First-principles data

Ge on Si's site with added H near the interface of nitrided SiO2 on the polar faces of 4H-SiC, 3.2 Å into the 4H-SiC from interface 1, the Si face, (0001), of 4H-SiC against nitrided SiO2 by r2SCAN (remark: one site in one model; not checked against measurements) -> H trapping energy relative to the H interstitial 4.9 Å into 4H-SiC (positive = bound), E_F = E_V of 4H-SiC 0.51 eV, energy gained by moving H from an interstitial site 4.9 Å into 4H-SiC to the bound site, E_F at the gap centre of 4H-SiC 0.51 eV, hydrogen binding energy (> 0 if bound) relative to the interstitial 4.9 Å within 4H-SiC, E_F at the CBM of 4H-SiC -0.03 eV